DFT-PBEsol predicts that tetragonal Fe1 Li2 Ni1 O4 (#119) (remark: doubtful) has a density of states within about 0.2 eV of the Fermi level of 0.607 states/eV per atom. DFT-PBEsol predicts that AgPd2FeO4 (C2/m) (-3% biaxial strain in the (001) plane, other dimensions held) has a density of states within about 0.2 eV of the Fermi level of 0.591 states/eV per atom, a spin polarisation near the Fermi level of -21.09 %, a largest spin moment on one atom of 1.515 μB and a mean in-plane stress, positive in tension of -14.36 GPa. DFT (LDA) gives BiSbAs2Cl2 (P-6m2) a density of states within about 0.2 eV of the Fermi level of 0.537 states/eV per atom. DFT-PBEsol gives orthorhombic Fe1 Ni1 Pt1 (#44) (on the lattice of FeCoNi) a density of states within about 0.2 eV of the Fermi level of 1.118 states/eV per atom, a mean Fermi velocity of 3.088 10⁵ m/s, a spin polarisation near the Fermi level of 20.27 % and a largest spin moment on one atom of 2.285 μB. AM05 predicts that tetragonal Co1 Fe1 Mn2 Ti2 V2 (#99) has a density of states within about 0.2 eV of the Fermi level of 0.682 states/eV per atom, a spin polarisation near the Fermi level of 8.20 % and a largest spin moment on one atom of 0.187 μB. DFT-PBEsol predicts that hexagonal As1 Co1 Rh1 (#189) (at 4 GPa) has a density of states within about 0.2 eV of the Fermi level of 1.184 states/eV per atom, a spin polarisation near the Fermi level of -85.73 % and a largest spin moment on one atom of 1.076 μB. DFT-PBEsol predicts that WMoC (I-4m2) (+1.6% uniaxial strain along [110]) has a density of states within about 0.2 eV of the Fermi level of 0.412 states/eV per atom, an energy relative to the unstrained cell of 4.269 meV/atom and a uniaxial stress, positive in tension of 6.997 GPa. DFT (LDA) gives trigonal C1 Eu1 O1 Si1 (#156) a density of states within about 0.2 eV of the Fermi level of 0.933 states/eV per atom, a mean Fermi velocity of 1.566 10⁵ m/s, a spin polarisation near the Fermi level of 66.73 % and a largest spin moment on one atom of 6.170 μB. WC predicts that W2NiCuAl4 (P4/mmm) (+1.6% biaxial strain in the (001) plane, other dimensions held) has a density of states within about 0.2 eV of the Fermi level of 0.778 states/eV per atom. DFT-r2SCAN predicts that orthorhombic Ta1 Zr1 (#65) has a density of states within about 0.2 eV of the Fermi level of 1.598 states/eV per atom, a mean Fermi velocity of 4.255 10⁵ m/s, a shear modulus (Hill average) of 32.57 GPa, a Young's modulus (Hill average) of 90.50 GPa, a Poisson's ratio (Hill average) of 0.389 and a longitudinal speed of sound in a polycrystal of 3.998 km/s. LDA+SOC predicts that Laves phase KBi2 (remark: doubtful) has a density of states within about 0.2 eV of the Fermi level of 0.503 states/eV per atom. DFT-PBEsol predicts that monoclinic Ge1 Si1 Ta1 Zr1 (#6) has a density of states within about 0.2 eV of the Fermi level of 0.476 states/eV per atom.